{"formula": "As2BaInS4", "sg": "I222", "case": "same cell size and shape as BaAu2InS4", "xc": "WC", "electronic DOS in a window of about ±0.2 eV centered on the Fermi energy [states/eV per atom]": 0.268}